First-principles data

Sr2TiSnO6 in P4/mmm, +3.38% shear strain between [001] and [100]; TPSS (remark: doubtful); hole mass (harmonic mean over directions) 1.119 m_e
Lu2GaScO6 (lutetium gallium scandium oxide) in P-6m2, uniaxial strain ε = +4.5% along [1-100]; DFT (LDA); hole mass (harmonic mean over directions) 1.309 m_e; energy relative to the unstrained cell 13.47 meV/atom; uniaxial stress, positive in tension 8.090 GPa
Hf2ZrSiO8 in Amm2; DFT-PBE (remark: doubtful); hole mass (harmonic mean over directions) 4.427 m_e
Mg3Ga2O5Cl2 in I4/mmm; DFT (LDA); hole mass (harmonic mean over directions) 1.264 m_e
LiIn5Se8 (lithium indium selenide) in F-43m; DFT-r2SCAN (remark: doubtful: the gap is so narrow that the bands may be inverted); hole mass (harmonic mean over directions) 0.817 m_e
Ta3VO10 (tantalum vanadium oxide) in Pm, under 8 GPa; DFT-PBEsol; hole mass (harmonic mean over directions) 1.895 m_e
CdPbSTe in R3m; DFT-r2SCAN; hole mass (harmonic mean over directions) 0.458 m_e
antimony selenide (Sb2Se3) in Pnma, uniaxial strain ∥ [010]: +1.5%, transverse dimensions constant; PBE+D3(BJ); hole mass (harmonic mean over directions) 0.413 m_e; energy relative to the unstrained cell 1.402 meV/atom; uniaxial stress, positive in tension 1.176 GPa
Ba2SrTi3O9 (barium strontium titanium oxide) in P4/mmm; DFT-r2SCAN (remark: doubtful); hole mass (harmonic mean over directions) 1.237 m_e
Mg2CdZn3O6 in P3m1; DFT-PBE; hole mass (harmonic mean over directions) 0.768 m_e
P2S5 in Fdd2; DFT-PBE (remark: doubtful); hole mass (harmonic mean over directions) 1.448 m_e
BiIn2GaO6 (bismuth indium gallium oxide) in R3; DFT-PBE; hole mass (harmonic mean over directions) 2.679 m_e
vacancy-ordered double perovskite cesium hexachloroplumbate(IV), uniaxial strain ε = +0.75% along [111]; RPBE (remark: doubtful); hole mass (harmonic mean over directions) 2.251 m_e
Ge3Si3N8 in P-6; DFT-PBEsol (remark: doubtful); hole mass (harmonic mean over directions) 4.683 m_e
Sn2GeSiO8 in Cmmm, uniaxial strain ∥ [010]: -3%, transverse dimensions constant; DFT-PBEsol; hole mass (harmonic mean over directions) 1.296 m_e; energy relative to the unstrained cell 15.44 meV/atom; uniaxial stress, positive in tension -16.06 GPa
KYTi2O6 in Amm2, on the lattice of KYHf2O6; DFT-r2SCAN; hole mass (harmonic mean over directions) 1.578 m_e